According to PET-OMAD-S (machine-learned potential), Ga2Au2CaSr [P-3m1] has a second-order elastic constant C44 of 23.79 GPa, a Voigt-Reuss-Hill Poisson ratio ν_VRH of 0.303, a polycrystalline longitudinal sound velocity of 3.362 km/s, a transverse elastic wave velocity in the polycrystal of 1.787 km/s and a Debye characteristic temperature from elastic data of 210.5 K.
According to PET-OMAD-S (machine-learned potential), Sc8AsP3S4 [R-3m] has a second-order elastic constant C44 of 85.47 GPa, a Voigt-Reuss-Hill Poisson ratio ν_VRH of 0.244, a polycrystalline longitudinal sound velocity of 6.891 km/s, a transverse elastic wave velocity in the polycrystal of 4.012 km/s and a Debye characteristic temperature from elastic data of 507.3 K.